Calculated properties

| Formula | Symmetry | Functional | Remark | Energy of formation [eV per atom] |
|---|---|---|---|---|
| Al1 Ga5 N3 P3 | P3m1, no. 156 | PBEsol+D3 | doubtful: it includes the strain energy of another functional's geometry | -0.31 |
| Ru-Co-Ni-Al compound Ru2CoNiAl4 | P4mm, no. 99 | hybrid DFT (HSE06) | - | -0.73 |
| H-phase Ti2AlC | - | hybrid DFT (HSE06) | - | -0.85 |
| Ca-Sc-Pt compound Ca3ScPt4 | P4/mmm, no. 123 | mBEEF | doubtful: it includes the strain energy of another functional's geometry | -0.96 |
| ZnAuAlTe4 | I-4 | DFT-LDA | doubtful: it includes the strain energy of another functional's geometry | -0.13 |
| Sc3Cu2Hg | P4/mmm | DFT-LDA | - | -0.37 |
| Ir-Ag compound IrAg7 | Fm-3m, no. 225 | RPA@r²SCAN | doubtful: it includes the strain energy of another functional's geometry | 0.16 |
| Eu4 Ge1 S1 Te4 | I4mm, no. 107 | DFT (PBEsol) | - | -1.41 |